ScTa2Al4 in I4/mmm by AM05 => DOS near EF (about ±0.2 eV) 0.410 states/eV per atom